{"compound": "wurtzite ZnO(0001) with a bridging hydroxyl coverage of 5.6 OH/nm²", "system": "reaction O-H* + In(NMe2)3 → O-In(NMe2)2* + HNMe2 (first ligand exchange), A = 1.08 nm² per surface cell", "method": "r2SCAN+rVV10", "remark": "the polar slab has an unscreened field", "TS distance between the H and N atoms that become bonded [Å]": 1.36, "TS distance between the In and O atoms that become bonded [Å]": 2.17, "d(O–H) at the TS (bond cleaved) [Å]": 1.16, "d(In–N) at the TS (bond cleaved) [Å]": 2.33, "lower bound on the imaginary vibrational wavenumber of the transition state [cm⁻¹]": 862}
{"compound": "amorphous sp²-BN", "system": "one Xe atom, in a ring of 9 B and 9 N atoms at the bottleneck of a single cell, with a closest contact of 2.63 Å (Xe–B), centered 1.52 Å from the nearest atom in the unperturbed amorphous structure", "method": "PBE0-D3(BJ) on r2SCAN+rVV10 geometries", "remark": "not checked against measurements; the glass is a bond-switching model; bonds of the glass change", "overall permeation barrier along the optimal minimum-energy path (MEP) through the glass, referenced to the isolated gas species [eV]": 4.28, "diffusion barrier (highest point on the lowest-barrier path through the glass, relative to the lowest-energy site) [eV]": 4.43}